First-principles data

r2SCAN meta-GGA gives AlCo2Fe6 in R-3 a volume of 11.7 Å³/atom.